Computed values

At the PET-MAD-S 1.6 (machine-learned potential) level, the molybdenum tin sulfide MoSn3S8 (R-3m, no. 166) shows a shear modulus (VRH average) of 25.25 GPa, an E_VRH of 62.84 GPa, an elastic stiffness c11 of 68.94 GPa, an elastic stiffness c12 of 22.36 GPa, an elastic stiffness c13 of 21.94 GPa and an elastic stiffness c33 of 103.8 GPa.
At the PBE level, InScO3 (C2/m) shows a formation enthalpy of -2.49 eV/atom.
At the vdW-DF-C09 level, intermetallic Co2Rh (I4/mcm, no. 140) shows a magnetic moment per atom of 1.32 μB/atom.
At the LDA level, In3P2As (P63mc, no. 186) shows a calculated minimum direct band gap of 0.232 eV.
According to PBE, Mg4SnSiO8 (P2/m, no. 10) (at 6 GPa) has a first-shell Mg bond distance (max.) of 2.271 Å and a relative volume change of -4.494 %.
According to CHGNet 0.3.0 (machine-learned potential), BaPd2Sb2 (P4/mmm) (+1% biaxial strain in the (001) plane) has a V/N of 26.7 Å^3/atom.
At the PBEsol level, Ge3Sn (Fm-3m, no. 225) shows a near-Fermi-level density of states (DOS, window half-width ≈ 0.2 eV) of 0.531 states/eV per atom and a mean Fermi speed of 12.18 10⁵ m/s.
According to rSCAN, alpha-aluminium fluoride (R-3c, no. 167) has a calculated minimum direct band gap of 9.058 eV. When AlF3 (R-3c) is measured, the band gap is 11.0 eV (approximate value).